crystal, space group, functional, direct absorption onset at α = 1 μm⁻¹ [eV], calculated absorption onset relative to the band gap [eV], direct absorption onset at α = 10 μm⁻¹ [eV], α at 589 nm (direct transitions only) [per μm], ideal solar conversion efficiency of a 0.5 micron thick PV cell without phonon-assisted absorption [%]
Na2MgHf2S6, C2/m, r²SCAN shifted to the HSE06 gap, 3.41, 0.75, 3.58, 0.00, 1.5